DFT results

Compound	Symmetry	Case	Theory	Bulk modulus [GPa]
Bi2Ca3Te6	P2/m, no. 10	-	r2SCAN+rVV10	32
MgZnSi2P4	I-4	-	r2SCAN+rVV10	88
TcReV2	Fm-3m, no. 225	-	r²SCAN	287
MgHfWO6	R3	-	r²SCAN	138
VTl5O5	P1, no. 1	no spin	r2SCAN+rVV10	21
MgK2Sb	P4/nmm, no. 129	-	GGA-PBEsol	11
Zr4Mg3N7	I4/mmm, no. 139	-	GGA-PBEsol	220
SrSe3	Pca2_1, no. 29	-	r2SCAN+rVV10	33
Y3CaTe3I2	P3m1, no. 156	-	r2SCAN+rVV10	31
NdTe (neodymium monotelluride)	Fm-3m, no. 225	-	r2SCAN+rVV10	65
ThFe4Sb12	Im-3	-	GGA-PBEsol	103
Li2Au2SnSb	P-4m2	-	GGA-PBEsol	67